CoLaH₆ (R-3m, #166), (0001)-plane biaxial strain: -1.5% by r2SCAN meta-GGA -> energy relative to the unstrained cell 2.155 meV/atom, mean in-plane stress, positive in tension -2.796 GPa
Lu2BiAsO8 (C2), -1.2% biaxial strain in the (001) plane by GGA-PBEsol -> energy relative to the unstrained cell 2.703 meV/atom, mean in-plane stress, positive in tension -3.082 GPa
ZnSnSb2 (I-42d), +2.4% biaxial strain in the (001) plane by GGA-PBEsol -> energy relative to the unstrained cell 6.950 meV/atom, mean in-plane stress, positive in tension 1.495 GPa
MgZn4Se3Te2 (Cm), +1% biaxial strain in the (001) plane by r2SCAN meta-GGA -> energy relative to the unstrained cell 1.318 meV/atom, mean in-plane stress, positive in tension 0.811 GPa
W₅Ta (Cmmm, #65), uniaxial strain ε = -2.4% along [001] by EAM (force field) -> energy relative to the unstrained cell 10.87 meV/atom, uniaxial stress, positive in tension -8.875 GPa
Sr4SbTe2Cl (I4/mmm), +2.4% biaxial strain in the (100) plane, other dimensions held by GGA-PBEsol -> energy relative to the unstrained cell 9.442 meV/atom, mean in-plane stress, positive in tension 1.682 GPa
AlNi₆Zr (P4/mmm, #123), (110)-plane biaxial strain: -3% by MACE-MPA-0 (machine-learned potential) -> energy relative to the unstrained cell 22.05 meV/atom, mean in-plane stress, positive in tension -9.666 GPa
Al₂Fe₇ (P-3m1, #164), (0001)-plane biaxial strain: +3.6% by EAM (force field) -> energy relative to the unstrained cell 28.48 meV/atom, mean in-plane stress, positive in tension 9.521 GPa
tetragonal scheelite BiVO4 (I41/a), -1% biaxial strain in the (001) plane by SG4 -> energy relative to the unstrained cell 1.954 meV/atom, mean in-plane stress, positive in tension -2.302 GPa
Ga₃InP₂Sb₂ (P3m1, #156), +3% (0001) biaxial strain, out-of-plane dimension fixed by PET-OMat-S (machine-learned potential) -> energy relative to the unstrained cell 18.01 meV/atom, mean in-plane stress, positive in tension 3.377 GPa
GaIn₄P₂Sb₃ (R3m, #160), +2.4% (0001) biaxial strain, out-of-plane dimension fixed by r2SCAN meta-GGA -> energy relative to the unstrained cell 12.93 meV/atom, mean in-plane stress, positive in tension 2.713 GPa
rocksaline MoMgN₂, uniaxial strain ε = -1% along [0001] by BEEF-vdW -> energy relative to the unstrained cell 1.584 meV/atom, uniaxial stress, positive in tension -4.975 GPa
BiTaNa₂O₆ (R3, #146), (0001)-plane biaxial strain: -1.6% by rev-vdW-DF2 -> energy relative to the unstrained cell 4.622 meV/atom, mean in-plane stress, positive in tension -3.522 GPa
alpha-SnO (P4/nmm, #129), uniaxial strain ε = -3% along [110] by rVV10 -> energy relative to the unstrained cell 8.371 meV/atom, uniaxial stress, positive in tension -4.810 GPa
AgTeO (P1, #1), (001)-plane biaxial strain: -2% by GGA-PBEsol -> energy relative to the unstrained cell 2.025 meV/atom, mean in-plane stress, positive in tension -0.845 GPa
delafossite CuYO₂ (R-3m, #166), [11-20], [1-100] shear strain component = +1.5% by PET-OMat-S+D3(BJ) (machine-learned potential) -> energy relative to the unstrained cell 0.816 meV/atom, shear stress 1.090 GPa